## Cd4Hg4Te3SSe4 in R3m
Stillinger-Weber (force field) results
bulk modulus B: 49 GPa

## Ti4Ni4PtGeSi2 in No. 6
PET-OMat-S (machine-learned potential) results
bulk modulus B: 166 GPa

## Sn2GeSi in No. 156
PBE results
bulk modulus B: 46 GPa

## FeCu3Co4Mn4Ni4 in No. 107
PET-OMat-S (machine-learned potential) results
bulk modulus B: 167 GPa

## Au3NbSe4 in No. 215
PBE results
bulk modulus B: 31 GPa

## Al2InGaN2As2 in No. 35
MACE-MPA-0 (machine-learned potential) results
remark: doubtful: it relaxed to a cell whose proportions differ from the given one's by over 8%
bulk modulus B: 89 GPa

## ScInGa2Al4P8 in No. 6
GFN1-xTB (tight binding) results
bulk modulus B: 69 GPa

## TiNb2CN2 in No. 107
MACE-MPA-0 (machine-learned potential) results
bulk modulus B: 288 GPa

## MgZn2CdO4 in No. 6
SevenNet-l3i5 (machine-learned potential) results
bulk modulus B: 114 GPa

## GeSiO4 in No. 65
PBEsol results
bulk modulus B: 263 GPa

## ZrV2W3Si3 in No. 38
PET-OMat-S (machine-learned potential) results
bulk modulus B: 203 GPa

## TiWGe in No. 189
PBEsol results
bulk modulus B: 203 GPa

## SnGe3Se2Te2 in No. 6
SevenNet-l3i5 (machine-learned potential) results
bulk modulus B: 31 GPa

## In4As3P in P-43m
MACE-MPA-0 (machine-learned potential) results
bulk modulus B: 57 GPa

## ScGaBiAlO6 in No. 146
MACE-MPA-0 (machine-learned potential) results
bulk modulus B: 139 GPa

## InAlP2 in No. 8
r2SCAN results
bulk modulus B: 79 GPa

## As2SeS2 in No. 8
PET-MAD-S 1.6+D3(BJ) (machine-learned potential) results
bulk modulus B: 23 GPa

## LuLa in No. 187
PET-OMat-S (machine-learned potential) results
bulk modulus B: 33 GPa

## Pb3S2Se in P-3m1
SevenNet-0 (machine-learned potential) results
bulk modulus B: 47 GPa

## ScIn2AlN4 in No. 47
MACE-MPA-0 (machine-learned potential) results
bulk modulus B: 192 GPa

## cubic antiperovskite Ca3GeO in Pm-3m
PBEsol+D3 results
bulk modulus B: 68 GPa

## zinc-blende GaSb in F-43m
PET-MAD-S 1.6 (machine-learned potential) results
bulk modulus B: 49 GPa
lab value: bulk modulus = 57.4 GPa (single crystal, 302 K, from single-crystal elastic constants)

## Ca3SiGe5 in No. 146
PET-OMat-S (machine-learned potential) results
bulk modulus B: 52 GPa

## InSbSeTe2 in No. 160
PET-MAD-S 1.6+D3(BJ) (machine-learned potential) results
bulk modulus B: 34 GPa

## InGa3Al4P6As2 in No. 6
GFN1-xTB (tight binding) results
bulk modulus B: 68 GPa

## NiAgIn in No. 156
MACE-MPA-0 (machine-learned potential) results
bulk modulus B: 102 GPa

## InAlN2 in Pmn21
MACE-MPA-0+D3(BJ) (machine-learned potential) results
bulk modulus B: 147 GPa

## Pt5Rh3 in No. 139
PET-OMAD-S (machine-learned potential) results
bulk modulus B: 268 GPa

## Si8GeC5Sn2 in No. 8
MACE-MPA-0 (machine-learned potential) results
bulk modulus B: 87 GPa

## In6SbAs4P in No. 8
GFN1-xTB (tight binding) results
bulk modulus B: 50 GPa

## ZrSnS2Se2 in Pm
PET-OMAD-S+D3(BJ) (machine-learned potential) results
bulk modulus B: 43 GPa

## ZrTi2N3 in Immm
PBEsol results
bulk modulus B: 279 GPa